DFT results

WSi2 (I4/mmm), free-standing 1.26 nm diameter [110] nanowire, 42 atoms per repeat, as W14Si28, 300 K, current along the wire by RPBE on rescaled r²SCAN geometries (remark: not checked against measurements; functionals differ widely on its moments; its moments gain little, and may vanish with more k-points; the k-mesh may miscount a channel) => conductance in the ballistic limit 2.76 G₀, ballistic Landauer conductance per cross-sectional area G/A 0.169 ×10¹⁵ S/m², ballistic conductance per area normalized to the bulk value 1.27, fraction of bulk conductivity at the same constant scattering time 0.243, relative contribution of the majority spin channel to the total ballistic conductance 58 %